Ru2N (space group R-3m), (11-20) surface, 5.5 Å film; r2SCAN (remark: doubtful: it includes the strain energy of another functional's geometry); specific surface energy: 1.0 J/m²